Compound & Space group & Case & Functional & Remark & Result \\
\hline
tetragonal BaSr$_3$Ti$_4$O$_{12}$ & P4/mmm & neutral V$_\text{Sr}$ center, 2g site at (0, 0, 0.25), under Sr-rich conditions & DFT (r2SCAN) & - & E$_f$ 9.32 eV \\
beta-magnesium sulphate & - & (100) slab, a half layer of Mg termination above 3 O, from the bulk band edges & hybrid DFT (HSE06) & - & conduction band minimum below the vacuum level 0.50 eV \\
high-temperature clinoenstatite (MgSiO3) & C2/c & F on O's site, site 8f at 0.12 0.25 0.16 & r2SCAN with HSE06 band edges & - & charge-state transition level (1+/1−) referenced to the VBM 5.55 eV; charge-state transition level (1+/1−) under the CBM 1.03 eV \\
Sr4Zr3TiO12 & P-1 & Sr vacancy, site 2i at 0.0 0.48 0.74 & hybrid DFT (HSE06) & further charges may be stable & charge-state transition level (2+/0) referenced to the VBM 0.59 eV; charge-state transition level (2+/0) under the CBM 3.65 eV; charge-state transition level (0/2−) referenced to the VBM 1.06 eV; charge-state transition level (0/2−) under the CBM 3.18 eV \\
monoclinic SrInTaO$_5$ & C2/c & (10-2) slab, O termination above O and SrInTaO & DFT (r2SCAN) & - & surface energy 1.01 J/m² \\
rock-salt sodium hydride & - & (210) slab, a half layer of NaH termination above NaH, from the bulk band edges & hybrid DFT (HSE06) & - & valence band maximum below the vacuum level 5.04 eV \\
monoclinic HfTiSe$_4$ & C2/m & - & r2SCAN+rVV10 & - & E$_{exf}$ 20.0 meV/Å^2; exfoliation energy per atom 77 meV/atom; ionisation energy I of the free-standing layer 5.58 eV; electron affinity E$_{EA}$ of the free-standing monolayer 5.41 eV \\
CdSb-type zinc monoantimonide & - & (001) slab, Zn termination above Sb, from the bulk band edges & DFT (r2SCAN) & - & conduction band minimum below the vacuum level 4.05 eV \\
hexagonal Tb$_3$WO$_6$(BO$_3$) & P6$_3$ & Mg$_\text{Tb}$ center & r2SCAN with HSE06 band edges & further charges may be stable & ZPL position for electron capture by a center of charge 0 3.64 eV; E$_{rel}$ (e⁻ capture at q = 0) 1.29 eV; mean phonon energy ħω for electron capture at q = 0 76 meV; classical ΔE$_b$ for nonradiative electron capture at charge 0 1.07 eV; emission peak energy for radiative electron capture in charge state 0 2.35 eV; PL FWHM (300 K, electron capture, initial charge 0) 0.78 eV \\
LaIr2GaP & P4/nmm & (112) surface, ending in P over Ir & DFT (r2SCAN) & - & surface energy 0.96 J/m² \\
triclinic PbMgGe$_2$Cl$_8$ & P-1 & - & r2SCAN+rVV10 & - & electron affinity E$_{EA}$ of the free-standing monolayer 3.02 eV; overall nucleus-to-nucleus thickness of the 2D sheet 5.55 Å; interlayer distance in the bulk crystal 6.81 Å; min. interlayer contact length 3.02 Å \\
monoclinic Ba$_2$LaMoO$_6$ & C2/m & (001) slab, a half layer of La termination above O & r2SCAN+U & The ionisation energy lies outside the usual range, so it may be wrong & surface energy 1.06 J/m² \\